Simulation summary

Task: estimate the PBEsol on r2SCAN+rVV10 geometries result for an isolated slab with 5 metal-atom layers built from bulk P42/nmc HfO₂ in the (101) orientation (indexed on a 3.6 × 3.6 × 5.2 Å cell, with 1 HF taken up on each face per 45 Å² cell) (remark: not checked against measurements; sensitive to the arrangement of H).
Answer: absolute difference in E_vac between the top and bottom surfaces 0.00 eV

Task: estimate the PBEsol on r2SCAN+rVV10 geometries result for free-standing α-Al₂O₃ in the corundum structure (R-3c, (10-10) slab, thickness = 12 cation layers) (indexed on a 4.8 × 4.8 × 13.0 Å cell, with 6 H2O taken up on each face per 62 Å² cell) (remark: not checked against measurements; sensitive to the arrangement of H).
Answer: absolute difference in E_vac between the top and bottom surfaces 0.00 eV

Task: estimate the LDA on r2SCAN+rVV10 geometries result for a free-standing (-111) film of 5 cation layers cut from monoclinic (P21/c) ZrO2 (with 4 HF taken up on each face per 44 Å² cell) (remark: not checked against measurements; sensitive to the arrangement of H).
Answer: absolute difference in E_vac between the top and bottom surfaces 0.00 eV

Q: What does PBEsol on r2SCAN+rVV10 geometries give for an isolated slab with 6 metal-atom layers built from bulk P42/nmc Hf₀.₅Zr₀.₅O₂ in the (110) orientation (indexed on a 3.6 × 3.6 × 5.2 Å cell, Hf and Zr in alternate planes, with 2 H2O taken up on each face per 26 Å² cell) (remark: not checked against measurements; it may have no barrier to the lower form; sensitive to the arrangement of H; only metastable)?
A: The absolute difference in E_vac between the top and bottom surfaces is 0.01 eV.

Task: estimate the r2SCAN+rVV10 result for a free-standing (110) film of 10 cation layers cut from rock salt (Fm-3m) MgO (2×2 cell, with 2 HF taken up on each face per 50 Å² cell) (remark: not checked against measurements; sensitive to the arrangement of H).
Answer: absolute difference in E_vac between the top and bottom surfaces 0.00 eV and shift in bulk-based ionization potential from the bare-slab value (averaged over both surfaces) 1.29 eV

Q: What does HSE06 on r2SCAN+rVV10 geometries give for a free-standing (100) film of 6 cation layers cut from brookite (Pbca) TiO2 (indexed on a 9.2 × 5.4 × 5.1 Å cell, with 1 HF taken up on each face per 28 Å² cell) (remark: not checked against measurements; sensitive to the arrangement of H)?
A: The absolute difference in E_vac between the top and bottom surfaces is 0.00 eV and the shift in bulk-based ionization potential from the bare-slab value (averaged over both surfaces) is 0.21 eV.

Task: estimate the r2SCAN on r2SCAN+rVV10 geometries result for the 6-cation-layer free-standing (10-10) slab of hexagonal wurtzite AlN (P63mc) (2×1 cell, with 2 HCl taken up on each face per 31 Å² cell) (remark: not checked against measurements; sensitive to the arrangement of H).
Answer: absolute difference in E_vac between the top and bottom surfaces 0.00 eV